monoclinic Fe2CoMn3 in P2/m, (010) biaxial strain, ε = -1.5% by PBEsol+SOC => total magnetic moment per atom 0.00 Bohr magnetons per atom
V3Hf4Ga in Pmmm by HSE06 => total magnetic moment per atom 1.00 Bohr magnetons per atom
trigonal BaIrRhO6 in P-31m by r²SCAN => total magnetic moment per atom 0.02 Bohr magnetons per atom
tetragonal BaCrS2 in P4/nmm, (001) biaxial strain, ε = +1.5% by GGA-PBEsol => total magnetic moment per atom 0.99 Bohr magnetons per atom
cubic Rb2MnFeC6N6 in Fm-3m, -1% axial strain in the [111] direction by r²SCAN => total magnetic moment per atom 0.06 Bohr magnetons per atom
MnFeSn in Pnma, -2.4% biaxial strain in the (001) plane by HSE06 => total magnetic moment per atom 2.13 Bohr magnetons per atom
orthorhombic VRhCoPd in Pmmm by GGA-PBEsol (remark: doubtful) => total magnetic moment per atom 0.18 Bohr magnetons per atom
orthorhombic Co3GeSi in Cmcm, (001) biaxial strain, ε = -2.4% by AM05 => total magnetic moment per atom 0.25 Bohr magnetons per atom